Simulation summary

crystal  space group  case  method  remark  result
polar orthorhombic ZrO2 (space group 29) with cation-site La at 6.25% and compensating O vacancies on 1.56% of the O sublattice  -  (001) epitaxial film, biaxial strain of +1%, alloy modelled by one Zr30La2O63 SQS, spatially uniform switching via a tetragonal structure  r2SCAN+rVV10  not checked against measurements; the tetragonal structure is distorted  polarization switching barrier 41.7 meV per formula unit; energy difference between the reversed and initial states at fixed dopant positions 36.7 meV per formula unit; switched charge density along c divided by two (Ps) 41.8 μC/cm2
CH2CHCH2O(ads) → CH2CHCH2(ads) + O(ads) on the Ni(111) surface  -  -  RPBE//rev-vdW-DF2  not checked against measurements  reaction energy relative to isolated adsorbed species, without coadsorbate interactions -0.55 eV
non-crystalline In-Ga oxide of metal composition In:Ga = 3:1  -  O atom (bonded to 2 In and 1 Ga; 3.42 Å from the defect) at interstitial H (charge +1; as a hydroxyl; nearest metals In at 2.5 Å, In at 2.7 Å, In at 2.9 Å, In at 3.0 Å and In at 3.1 Å)  r2SCAN  not checked against measurements; a learned potential made the glass; without the cell's charged background, about 0.2 eV higher per unit of positive charge; with the core hole its sign may differ  initial-state chemical shift of the O 1s binding energy from its mean in the defect-free film -0.18 eV; initial-state O 1s core-level binding energy shift relative to the same atom in the defect-free structure 0.06 eV
an extra Ar atom in amorphous Ru50Ta50  -  in one cell, at the most stable site, with nearby atoms Ta 2.47, Ta 2.49, Ru 2.60, Ta 2.70, Ta 3.08 Å away  r2SCAN  a learned potential made the glass  QTAIM charge on Ar -0.28 e; Ar partial volume (approx.) 23.6 Å³; greatest distance moved by a host atom (one of the tantalum atoms) 1.11 Å
Rh  Fm-3m, cubic  cleavage through a sheet of interstitial B in the (111) plane, B coverage 4.0 atoms nm⁻² or 1 per 4 primitive 1×1 cells, no net cell charge, cleavage through a 2.19 Å interlayer gap  r2SCAN  r2SCAN probably overstates the clean faces' magnetism  maximum local magnetic moment at a rigid opening of 1.4 Å 0.48 μB; maximum local magnetic moment at a rigid opening of 2.2 Å 0.55 μB; maximum local magnetic moment at large rigid separation 0.56 μB
polar orthorhombic (Pca21) ZrO2 with N on 3.12% of the anion sites and compensating vacancies on 1.56% of the O sites  -  (001) film at -2% biaxial strain, Zr32O61N2 cell  r2SCAN+rVV10  -  mean Bader charge on O atoms -1.34 e; mean Bader charge on N atoms -1.69 e
a shorted capacitor of wurtzite Al0.67Sc0.33N (0001) between Pt(111) electrodes  -  8 cation planes thick, ordered alloy with zigzag chains of the rarer cation, fcc Pt strained to fit the film, abrupt single-domain model, polarized from bottom to top, with one added H atom in the top electrode, one per 55 Å², neutral cell  r2SCAN+rVV10  not checked against measurements  E_f of the added H vs. H2 at 0 K (uncorrected) 0.10 eV; ΔNe (Bader, defect to bottom electrode's own atoms) 0.00; defect-induced Bader electron gain of the top electrode's own atoms 0.03; Bader charge of the added H -0.02 e; depth of the added H past the electrode's first metal plane 1.35 Å
interstitial C at the Si-terminated CoSi2(111)/Ru(0001) coincidence interface  -  1 solute per 0.86 nm², 7:13 surface unit cell match, twist angle 5.2°, Ru strain 2% and 2%  PBEsol  not checked against measurements; an idealized interface, with no sites tried inside the Ru; it's nearly two separate defects in one place; it has slipped into the other material's first layer  segregation energy from its most stable form, which pushes one Co off its site into an interstice, in bulk CoSi2 (negative if bound) (most stable site) -1.91 eV